Simulation summary

At the r2SCAN + transition-state theory with r2SCAN vibrations level, Zr4Al3 (P6/mmm) (stoichiometric crystal) (remark: this method missed its lab check on diffusion in compounds; leaves out a mechanism that could be faster; uses lower magnetic states in which it wasn't relaxed; a lower path may exist) shows an E_a(Zr, ⊥ c, 300 °C) for net transport, non-tracer of 4.94 eV, a base-10 logarithm of the in-plane (basal) diffusion coefficient of Zr for net transport rather than tracer motion, in cm²/s, at 100 °C of -66.9, a base-10 logarithm of the in-plane (basal) diffusion coefficient of Zr for net transport rather than tracer motion, in cm²/s, at 300 °C of -43.6, a base-10 logarithm of the in-plane (basal) diffusion coefficient of Zr for net transport rather than tracer motion, in cm²/s, at 400 °C of -37.2, an in-plane (basal) D_0 for net mass transport of Zr, non-tracer of 0.7 cm²/s and a basal-plane activation volume ΔV* of the net-transport diffusion coefficient of Zr (not the tracer coefficient) of 0.80 atomic volumes.
At the r2SCAN + transition-state theory with r2SCAN vibrations level, ZrSi (Cmcm) (no deviation from stoichiometry) (remark: this method missed its lab check on diffusion in compounds; a lower path may exist) shows an activation energy for net-transport (not tracer) diffusion of Zr along the a axis at 300 °C of 5.62 eV, a base-10 logarithm of the net-transport diffusion coefficient of zirconium along [100], as distinct from its tracer value, in cm²/s at 100 °C of -76.0, a base-10 logarithm of the net-transport diffusion coefficient of zirconium along [100], as distinct from its tracer value, in cm²/s at 300 °C of -49.6, a base-10 logarithm of the net-transport diffusion coefficient of zirconium along [100], as distinct from its tracer value, in cm²/s at 400 °C of -42.2, a frequency factor D_0 for net Zr transport along a (not the tracer value) of 0.7 cm²/s and an activation volume of the non-tracer, net-transport diffusivity of Zr in the [100] direction of 1.22 atomic volumes.
According to r2SCAN + transition-state theory with r2SCAN vibrations, ZrSi₂ (Cmcm) (Si-rich by 0.2 at.%) (remark: this method missed its lab check on diffusion in compounds; a lower path may exist) has a -d ln D/d(1/k_BT) at 300 °C, D being the net-transport (not tracer) diffusivity of Zr along b of 4.95 eV, a lg D of Zr parallel to b at 100 °C, mass-transport diffusivity rather than tracer diffusivity, D in cm² s⁻¹ of -69.9, a lg D of Zr parallel to b at 300 °C, mass-transport diffusivity rather than tracer diffusivity, D in cm² s⁻¹ of -46.5, a lg D of Zr parallel to b at 400 °C, mass-transport diffusivity rather than tracer diffusivity, D in cm² s⁻¹ of -40.0, an Arrhenius prefactor for net Zr transport diffusivity (not tracer diffusivity) along b of 0.001 cm²/s and a V_a of D_Zr parallel to the b-axis (net-transport diffusivity, not tracer) of 0.36 atomic volumes.